{"formula": "low-density a-InGaZnO4 (ρ = 5.24 g/cm³)", "case": "O atom (bonded to 3 In and 1 Ga; 2.54 Å from the defect) at an O vacancy (charge 0; the missing O was bonded to 1 In, 1 Ga and 1 Zn; nearest metals Ga at 1.5 Å, Zn at 1.7 Å, In at 2.3 Å, Zn at 3.0 Å and Zn at 3.2 Å)", "xc": "LAK on r2SCAN geometries", "remark": "such values missed their lab check; a learned potential made the glass; the structure isn't a minimum in HSE06", "C_Q(¹⁷O) [MHz]": -3.56}
{"formula": "a-In–Ga–Zn–O with cation ratio In:Ga:Zn = 5:1:6", "case": "O atom (bonded to 2 In and 2 Zn at 2.06 to 2.28 Å), quenched structure 3, no defects", "xc": "r2SCAN with semicore states", "remark": "such values missed their lab check; a learned potential made the glass", "C_Q(¹⁷O) [MHz]": -2.45}